Calculations on the reaction Hf(NMe2)4 → HfC8H24N4(H)* (in which the surface's O-H bond parts, with what it took from the surface in brackets; Hf(NMe2)4 = tetrakis(dimethylamido)hafnium) at a full inhibitor layer of isopropanol (bound by iPrOH + OH* → C3H7O* + H2O; 5.0 per nm²) on non-crystalline HfO2 with 6.7 surface OH groups per square nanometer (A = 1.19 nm² per cell) with HSE06-D3(BJ)//r²SCAN+rVV10 (remark: not checked against measurements; one patch of a glass that a learned potential made) yield a transition-state energy (relative to the separated reactants) of 1.47 eV and an activation barrier (from the adsorbed state) of 2.24 eV.